MACE-MPA-0 (machine-learned potential) gives the (11-20) surface plane of AlYCO [P6_3mc] (5.1 Å film) a surface energy per unit area of 1.64 J m⁻².